First-principles data

We ran HSE06 on W₂Ca₃N₆ (I4/mmm) and found that its calculated band gap with SOC is 0.00 eV.
We ran r2SCAN on PbYH (P-6m2) and found that its unscreened Drude plasma energy is 5.13 eV, its lowest unscreened intraband plasma energy over electric-field directions is 2.49 eV, its lowest plasmon energy is 8.37 eV, its interband absorption onset energy is 1.04 eV, its solar absorptance of an opaque sample is 48 % and its daylight transmission at 10 nm thickness is 25 %.
We ran r2SCAN on KNa2LiRh2O6 (C2/m) and found that its effective electron mass at 2° to the a* axis is 3.8 mₑ, its effective mass mn* for electrons 2° away from the c axis is 5.3 mₑ and its electron effective mass along b is 8.9 mₑ.
When SnAg₂LaGe (I4mm) is calculated with r2SCAN, the average partial charge on lanthanum by Bader partitioning is 1.54 e, the average partial charge on silver by Bader partitioning is -0.31 e, the average partial charge on tin by Bader partitioning is -0.35 e and the average partial charge on germanium by Bader partitioning is -0.56 e.